Calculated properties

Formula & Space group & Case & Functional & Calculated smallest direct gap [eV] \\
\hline
CuPdBiSe3 (copper palladium bismuth selenide) & P212121, #19 & - & TM & 0.543 \\
BaMgS2 & Pnma & (100) surface, 7.1 Å film & HISS+SOC & 2.919 \\